Computed values

HSE06 run on Bi2MgTiO6 (bismuth magnesium titanate) (P1, triclinic) finished: calculated minimum direct energy gap = 3.95 eV, bandgap calculated with spin–orbit coupling (SOC) = 3.06 eV, calculated lowest direct energy gap with spin–orbit effects = 3.68 eV